Simulation summary

Cs2TcOF5 (I4mm, #107)
functional: r²SCAN
nearest neighbours (Tc–O): 1.73 Å
nearest neighbours (Tc–F): 1.94 Å
nearest neighbours (Cs–F): 3.20 Å